Calculations on the substitutional Ta-Cl pair (both on Cu sites) in Cu (copper) [Fm-3m, #225] (108-site cell, d_pair = 4.58 Å, site-to-site distance 4.37 Å, 2 host neighbors in common) with r2SCAN (remark: this method missed its lab check on indium's pairs in Cu and Ag; the interaction reaches far, so further shells and periodic images may matter) yield a binding energy Eb (positive values indicate an attractive interaction) of 0.079 eV.